Task: estimate the RPBE result for the (100) facet of WNbO<sub>4</sub> (No. 119) (slab thickness = 8.0 Å).
Answer: DOS within ~0.2 eV of E<sub>F</sub> 0.257 states/eV per atom

Q: What does LDA give for the (101) facet of FeZr<sub>2</sub> (No. 140) (slab thickness = 10.4 Å)?
A: The DOS within ~0.2 eV of E<sub>F</sub> is 1.265 states/eV per atom.

Q: What does GGA-PBE give for the (110) facet of CdAgSb (No. 216) (slab thickness = 11.6 Å)?
A: The DOS within ~0.2 eV of E<sub>F</sub> is 0.366 states/eV per atom.

Q: What does GGA-PBEsol give for the (100) surface of Fe3NiP2 (Pmn21) (5.3 Å film)?
A: The DOS within ~0.2 eV of E<sub>F</sub> is 0.952 states/eV per atom, the spin polarization P close to the Fermi level is -31.24 % and the maximum local spin moment is 2.144 Bohr magnetons.

Q: What does r²SCAN give for the (11-20) facet of In<sub>3</sub>AsSb<sub>2</sub> (No. 164) (slab thickness = 8.2 Å) (remark: doubtful)?
A: The DOS within ~0.2 eV of E<sub>F</sub> is 0.322 states/eV per atom.

Q: What does LDA give for the (100) facet of NiCoSi<sub>4</sub> (No. 59) (slab thickness = 7.5 Å)?
A: The DOS within ~0.2 eV of E<sub>F</sub> is 0.403 states/eV per atom.

Task: estimate the GGA-PBEsol result for the (001) surface of CuS (Cmcm) (21.1 Å film).
Answer: DOS within ~0.2 eV of E<sub>F</sub> 0.223 states/eV per atom

Task: estimate the GGA-PBE result for ScVC2 (R-3m).
Answer: DOS within ~0.2 eV of E<sub>F</sub> 0.219 states/eV per atom and average band velocity magnitude at E<sub>F</sub> 4.064 10⁵ m/s

Q: What does GGA-PBEsol give for Al<sub>4</sub>Ag (No. 12)?
A: The DOS within ~0.2 eV of E<sub>F</sub> is 0.349 states/eV per atom.

Task: estimate the LDA result for a sheet of SnMoS4 (Cm) (1 layer).
Answer: DOS within ~0.2 eV of E<sub>F</sub> 0.356 states/eV per atom

Q: What does r²SCAN give for the (001) surface of MoSi2-type Ti2Zn (I4/mmm) (10.7 Å film)?
A: The DOS within ~0.2 eV of E<sub>F</sub> is 1.236 states/eV per atom.

Task: estimate the GGA-PBEsol result for the (101) surface of AgAu (P4/mmm) (14.1 Å film).
Answer: DOS within ~0.2 eV of E<sub>F</sub> 0.263 states/eV per atom

Task: estimate the PBE+D3(BJ) result for Pt3Se4Te2 (P3m1).
Answer: DOS within ~0.2 eV of E<sub>F</sub> 0.328 states/eV per atom

Q: What does GGA-PBE give for ZrHf<sub>3</sub>CN<sub>3</sub> (No. 160)?
A: The DOS within ~0.2 eV of E<sub>F</sub> is 0.286 states/eV per atom.

Task: estimate the LDA result for a sheet of HfTaTe4 (P2/m) (1 layer).
Answer: DOS within ~0.2 eV of E<sub>F</sub> 0.553 states/eV per atom

Task: estimate the PBE+D3(BJ) result for an isolated sheet of Ta<sub>2</sub>PdS<sub>3</sub>Se<sub>3</sub> (No. 8) (1 monolayer).
Answer: DOS within ~0.2 eV of E<sub>F</sub> 0.142 states/eV per atom

Q: What does GGA-PBEsol give for the (001) facet of C49 TiSi<sub>2</sub> (slab thickness = 8.9 Å) (remark: doubtful)?
A: The DOS within ~0.2 eV of E<sub>F</sub> is 0.351 states/eV per atom.

Task: estimate the MS2 result for an isolated sheet of NbSSe (No. 160) (4L).
Answer: DOS within ~0.2 eV of E<sub>F</sub> 0.869 states/eV per atom

Q: What does GGA-PBEsol give for a (111)-oriented film of Au (~12 Å thick, outermost Au replaced by Pt) (remark: doubtful)?
A: The DOS within ~0.2 eV of E<sub>F</sub> is 0.559 states/eV per atom.

Q: What does revPBE+D3(BJ) give for an isolated sheet of vulcanite (CuTe) (1 monolayer)?
A: The DOS within ~0.2 eV of E<sub>F</sub> is 0.327 states/eV per atom.

Task: estimate the GGA-PBE result for the (10-10) surface of HfMoP (P-62m) (12.0 Å film) (remark: doubtful: the k-mesh, or the interpolation on it, may be too coarse).
Answer: DOS within ~0.2 eV of E<sub>F</sub> 0.563 states/eV per atom

Task: estimate the GGA-PBE result for the (10-10) surface of Hf3As2S3 (P-62m) (12.4 Å film) (remark: doubtful).
Answer: DOS within ~0.2 eV of E<sub>F</sub> 0.120 states/eV per atom

Task: estimate the PW91 result for CuLaSbO (No. 129) (remark: doubtful: it relaxed to a cell whose proportions differ from the given one's by over 8%).
Answer: DOS within ~0.2 eV of E<sub>F</sub> 0.430 states/eV per atom

Q: What does GGA-PBE give for MoSi2-type CuHf<sub>2</sub> (No. 139)?
A: The DOS within ~0.2 eV of E<sub>F</sub> is 0.512 states/eV per atom and the average band velocity magnitude at E<sub>F</sub> is 3.874 10⁵ m/s.

Q: What does GGA-PBEsol give for the (010) surface of ZrTiSi4 (Amm2) (3.6 Å film)?
A: The DOS within ~0.2 eV of E<sub>F</sub> is 0.995 states/eV per atom.

Task: estimate the PW91 result for the (001) facet of CoRu (No. 10) (slab thickness = 12.7 Å).
Answer: DOS within ~0.2 eV of E<sub>F</sub> 1.481 states/eV per atom, spin polarization P close to the Fermi level -12.58 % and maximum local spin moment 1.554 Bohr magnetons

Task: estimate the GGA-PBE result for the (010) surface of AuCu3Sn4 (C2/m) (10.7 Å film).
Answer: DOS within ~0.2 eV of E<sub>F</sub> 0.390 states/eV per atom

Q: What does GGA-PBEsol give for the (110) facet of WVSi<sub>4</sub> (No. 12) (slab thickness = 5.9 Å)?
A: The DOS within ~0.2 eV of E<sub>F</sub> is 0.645 states/eV per atom.

Q: What does GGA-PBE give for the (100) surface of Ti2CoNiSi2 (Pmn21) (7.3 Å film)?
A: The DOS within ~0.2 eV of E<sub>F</sub> is 1.081 states/eV per atom.

Task: estimate the GGA-PBE result for the (100) surface of MnP-type NiSi (Pnma) (5.1 Å film).
Answer: DOS within ~0.2 eV of E<sub>F</sub> 0.739 states/eV per atom

Task: estimate the GGA-PBE result for a (100)-oriented film of NiTiSi<sub>2</sub> (thickness: approx. 8 Å, indexing: ordered cell, substitution: Nb for outermost Ti).
Answer: DOS within ~0.2 eV of E<sub>F</sub> 0.522 states/eV per atom

Q: What does rSCAN give for an isolated sheet of 2H-NbS<sub>2</sub> (2L)?
A: The DOS within ~0.2 eV of E<sub>F</sub> is 0.842 states/eV per atom.